Calculated properties

Within transition-state theory on r2SCAN+rVV10, the reaction Mo(C6H6)2 → Mo(C6H6)* + C6H6 at a full inhibitor layer of aniline (bound by aniline + OH* → C6H6N* + H2O; 4.5 per nm²) on amorphous Al2O3 film surface with an areal OH density of 7.2/nm² (1.11 nm² cell, gas at 10 Pa) (remark: not checked against measurements; a structure isn't fully relaxed; a surface atom is drawn up, over an unknown barrier; from a constrained structure, not a true saddle; one patch of a glass that a learned potential made; the final products' energy is unknown; the slab has a lower form; with estimated vibrations) is found to have a log10(net TOF / s⁻¹) at 150 °C, without competing reactions of -107.6, a log10(net TOF / s⁻¹) at 250 °C, without competing reactions of -86.9 and a log10(net TOF / s⁻¹) at 350 °C, without competing reactions of -72.8.
Within transition-state theory on rev-vdW-DF2//r2SCAN+rVV10, the reaction HfCp2Me2 → Hf(C5H5)2Me* + Me* (HfCp2Me2 = bis(cyclopentadienyl)dimethylhafnium) at a full inhibitor layer of (dimethylamino)trimethylsilane (bound by SiMe3(NMe2) → SiC5H14N* + ½ H2; 2.0 per nm²), less one molecule per cell, on clean W(110) (1.48 nm² cell, gas at 10 Pa) (remark: not checked against measurements; the product can fall back, so it assumes a further step that takes 1 s; with estimated vibrations) is found to have a log10(net TOF / s⁻¹) at 150 °C, without competing reactions of 4.1, a log10(net TOF / s⁻¹) at 250 °C, without competing reactions of 3.2 and a log10(net TOF / s⁻¹) at 350 °C, without competing reactions of 0.1.
Within HISS, substitutional F at the O site in a-InGaZnO with In:Ga:Zn = 1:2:1 (at an O site originally bonded to Ga at 1.85 Å, Zn at 1.94 Å, In at 2.27 Å) (remark: a learned potential made the glass; not checked against measurements; one site in one model) is found to have a reaction energy for filling the oxygen vacancy with ½F2 (charge state 0 → +1, Fermi level at the CBM, negative if favorable) of -4.38 eV and a reaction energy for filling the oxygen vacancy with ½F2 (charge state +2 → +1, Fermi level at the CBM, negative if favorable) of -6.15 eV.
the gas-phase dissociation SnEtCl3 → SnEtCl2 + Cl was studied in ωB97M-V//ωB97X-D3(BJ) (remark: not checked against measurements), where its 0 K bond dissociation energy equals 3.75 eV.
Within harmonic transition-state theory on r2SCAN+rVV10//rev-vdW-DF2, the reaction Al(CH3CH(CH2)CH3)2* + NiCl2* → Al(CH3CH(CH2)CH3)2Cl* + NiCl* on Al/Ni-terminated NiAl(110) (remark: the same calculation in rev-vdW-DF2 missed its lab check on barriers; the saddle has no imaginary mode on a rigid slab) is found to have a base-10 logarithm of the per-site forward rate constant in s⁻¹ at 200 °C and unit coverages of 8.2, a base-10 logarithm of the per-site forward rate constant in s⁻¹ at 300 °C and unit coverages of 8.9, a base-10 logarithm of the per-site forward rate constant in s⁻¹ at 400 °C and unit coverages of 9.4 and a log10 of the reverse reaction rate per site in s⁻¹ at unit coverages and 300 °C of 10.1.
Within harmonic transition-state theory on optB88-vdW//rev-vdW-DF2, the reaction Ir(MeCp)(cod)* + O* → Ir(cyclo[C(CH2)CHCHCHCH])(cod)* + OH* on Ir(211) (cod: 1,5-cyclooctadiene) (remark: the same calculation in rev-vdW-DF2 missed its lab check on barriers) is found to have a base-10 logarithm of the per-site forward rate constant in s⁻¹ at 200 °C and unit coverages of -2.9, a base-10 logarithm of the per-site forward rate constant in s⁻¹ at 300 °C and unit coverages of -0.2, a base-10 logarithm of the per-site forward rate constant in s⁻¹ at 400 °C and unit coverages of 1.7 and a log10 of the reverse reaction rate per site in s⁻¹ at unit coverages and 300 °C of -5.3.
Within DD-RSH-CAM, interstitial Ta in HfZrO4 (Cmmm) (remark: a lower state may be missing; spin-orbit coupling matters here, and is left out; less sure for a partly filled d or f shell; a charge may not be stable; this method missed its lab check) is found to have a donor level (+/0) above Ev of 5.18 eV and a donor level (+/0) below Ec of 1.27 eV.
An O atom (bonded to 1 In, 2 Ga and 1 Zn at 1.90 to 2.29 Å) in amorphous In-Ga-Zn-O (In:Ga:Zn = 3:2:1) (defect-free, quenched sample 1) was studied in HSE06 on r2SCAN geometries (remark: such values missed their lab check; a learned potential made the glass), where its ¹⁷O quadrupole coupling constant (C_Q) equals 3.09 MHz.
the reaction Ti(CH3CH(CH3)O)4(g) + 2 Al(N(CH3)2)3(g) → TiAl2(s) + 4 CH3CHCH2(g) + 2 CH3NCH2(g) + 4 HCN(g) + 4 CO(g) + 13 H2(g) was studied in rev-vdW-DF2 (remark: this method missed its lab check, putting depositions too far uphill), where its reaction energy from total electronic energies equals 25.89 eV, its free energy of reaction, ΔGr, at 200 °C and a partial pressure of 1 bar for each gas equals 5.79 eV, its free energy of reaction, ΔGr, at 300 °C and a partial pressure of 1 bar for each gas equals 2.37 eV and its free energy of reaction, ΔGr, at 400 °C and a partial pressure of 1 bar for each gas equals -1.06 eV.
Within ωB97M-V//ωB97X-D3(BJ), the gas-phase bond fission of SiFCl2I yielding SiCl2I + F (remark: not checked against measurements) is found to have a 0 K bond dissociation energy of 6.48 eV.
Within r2SCAN+rVV10//rev-vdW-DF2, the reaction CH2NH2* → CH2NH* + H* on Al-terminated θ-CuAl2(001) (remark: the same calculation in rev-vdW-DF2 missed its lab check) is found to have a forward activation barrier from the adsorbed reactant of 0.95 eV.
the surface reaction cyclo[CH(SiH2)CHCHCHCH](ads) → Cp(ads) + SiH2(ads) on Si-terminated hexagonal MoSi2(10-11) was studied in rev-vdW-DF2 (remark: not checked against measurements), where its reaction energy at infinite separation of the adsorbed species equals 0.37 eV.
Within r²SCAN, an O atom (bonded to 3 Ga; 3.39 Å from the defect) at an O vacancy holding one H (charge -1; as H on metal; the missing O was bonded to 4 Ga; nearest metals Ga at 1.2 Å, Ga at 1.5 Å, Ga at 3.2 Å, Ga at 3.4 Å and Ga at 3.4 Å) in a-Ga2O3 (remark: not checked against measurements; a learned potential made the glass; metals trap two of the electrons, and in HSE06 such forms are almost never as stable as charge +1; without the cell's charged background, about 0.2 eV higher per unit of positive charge; with the core hole its sign may differ) is found to have an initial-state ΔBE(O 1s) vs. the O mean in the defect-free film of 0.26 eV and an initial-state O 1s core-level shift (CLS) from the same atom's binding energy in the pristine structure of -0.04 eV.
The reaction AlMe3 → AlMe2* + Me* (AlMe3 = trimethylaluminium) on clean Mo(110) (1.12 nm² cell) was studied in rev-vdW-DF2//r2SCAN+rVV10 (remark: r2SCAN+rVV10 missed its lab check on barriers; a lower path may exist), where its apparent barrier (transition state vs. separated reactants) equals -1.79 eV.
Si-Ge bond breaking by OH⁻(aq) in SiGe modeled as a Si(SiH3)2(OH)-GeH3 cluster (3 further explicit waters, etchant at 1 mol/L, direct path with no adduct) was studied in ωB97M-V/SMD//B3LYP-D4 (remark: this method missed its lab check; ωB97M-V's barriers for Ge and SiGe are far above those from measured etch rates), where its Gibbs free energy barrier at 25 °C (largest rise from the reactants or any preceding minimum) equals 56.5 kJ mol⁻¹, its log10 of the reaction rate per bond in 1/s from the Eyring equation at 25 °C with 1 M etchant equals 2.9 and its per-bond log_10(k_TST/L mol⁻¹ s⁻¹) at 25 °C in the dilute limit equals 5.9.
Within r2SCAN+rVV10, Cs (single atom) / free-standing pristine 1L 1H-MoTe2 (at the transition state for passing through) is found to have an out-of-plane distance from the center plane of the sheet of 1.15 Å, a QB(Cs) of 0.54 e, a Hirshfeld atomic spin moment, Cs of 0.03 μB, a total spin moment of the cell of 1 μB, a minimum Cs–Mo distance of 2.75 Å and a minimum Cs–Te distance of 2.90 Å.
An O atom (bonded to 2 In, 1 Ga and 1 Zn; 3.04 Å from the defect) at interstitial H (charge -1; as a hydroxyl; nearest metals Zn at 2.4 Å, Ga at 2.4 Å, Ga at 2.5 Å, In at 2.7 Å and Zn at 2.7 Å) in amorphous InGaZnO4 generated with a cooling rate of 270 K/ps was studied in r²SCAN (remark: not checked against measurements; a learned potential made the glass; the structure isn't a minimum in HSE06; it may ionize in a larger cell; metals trap two of the electrons, and in HSE06 such forms are almost never as stable as charge +1; without the cell's charged background, about 0.2 eV higher per unit of positive charge; with the core hole its sign may differ), where its initial-state ΔBE(O 1s) vs. the O mean in the defect-free film equals -0.27 eV and its initial-state O 1s core-level shift (CLS) from the same atom's binding energy in the pristine structure equals -0.03 eV.
Within optB88-vdW//rev-vdW-DF2, TiCl3 adsorbed on Si-terminated C49-TiSi2(021) (axes a < c < b) (remark: the same calculation in rev-vdW-DF2 missed its lab check; the surface itself rearranges) is found to have an E_ads (negative if bound) of -2.48 eV and a reaction energy of formation from solid titanium, gaseous HCl and gaseous H2 of -5.39 eV.
the reaction Ru(Me-amd)2* + H* → Ru(Me-amd)* + HMe-amd* on Ru(0001) (HMe-amd: N,N'-dimethylacetamidine, Me-amd: N,N'-dimethylacetamidinate) was studied in r2SCAN+rVV10//rev-vdW-DF2 (remark: this method puts whole depositions too far uphill), where its reaction energy at infinite separation of the adsorbed species equals 0.44 eV.
Within r2SCAN ΔSCF, Si-site Ga next to H at an interstitial site (Ga_{Si}–H_{i}) in zinc-blende Si0.5Ge0.5 (an ordered alloy, charge 0, atom: Ge with 1 H at 1.58 Å and 3 Si at 2.38 Å, 1.6 Å from the defect) (remark: such values missed their lab check; one k-point can split like atoms by about 0.3 eV) is found to have a change in germanium 2p binding energy from its perfect-crystal value of 0.39 eV, an initial-state Ge 2p binding-energy shift with respect to the pristine crystal of 0.35 eV and a screening contribution to the Ge 2p binding-energy shift with respect to the pristine crystal of 0.04 eV.
Within r2SCAN+rVV10//rev-vdW-DF2, an adlayer of atomic B on Co(0001) (0.85 nm² cell) (remark: not checked against measurements; the surface itself rearranges; its magnetic state may differ from rev-vdW-DF2's) is found to have an E_f per adsorbate at 23.5 nm⁻² (average, referenced to BH3(g) and H2(g)) of -1.05 eV.
Zn-site Ru (Ru_{Zn}) in wurtzite ZnO (P63mc, #186) (in its lowest form at each charge) was studied in DD-r2SCAN (remark: not checked against measurements), where its lowest principal elastic dipole moment at charge +2 and EF = Ev (positive sign: defect expands the lattice) equals 5.7 eV, its second-largest principal value of the elastic dipole tensor Pij at q = +2 with the Fermi level at the valence band edge (positive sign for expansion) equals 11.6 eV and its P_max(q = +2, EF = E_VBM), largest eigenvalue of the elastic dipole tensor (positive = expansion) equals 11.6 eV.
polar Pca2₁ HfO2 containing Dy on 6.25% of cation sites together with compensating O-site vacancies on 1.56% of O sites (stress-free, one quasi-random Hf30Dy2O63 cell, single domain, axis 1 the long one and 3 along the polarization as counted from fluorite) was studied in LDA (remark: not checked against measurements), where its stiffness coefficient C11 equals 406 GPa, its stiffness coefficient C22 equals 398 GPa, its stiffness coefficient C33 equals 389 GPa, its stiffness coefficient C23 equals 136 GPa, its stiffness coefficient C13 equals 134 GPa and its stiffness coefficient C12 equals 167 GPa.
C on Sb's site in AlSb (F-43m) (charge -1, no free-carrier scattering, 1e20 defects/cm³) was studied in r2SCAN + T-matrix and Boltzmann transport (remark: this method missed its lab check on dopants that give free carriers), where its mean phonon-defect scattering rate at 0.5 THz (mass perturbation only) equals 0.051 ns⁻¹, its mean phonon-defect scattering rate at 1 THz (mass perturbation only) equals 0.81 ns⁻¹, its mean phonon-defect scattering rate at 1.5 THz (mass perturbation only) equals 4.7 ns⁻¹, its mean phonon-defect scattering rate at 2 THz (mass perturbation only) equals 18 ns⁻¹ and its mean phonon-defect scattering rate at 3 THz (mass perturbation only) equals 78 ns⁻¹.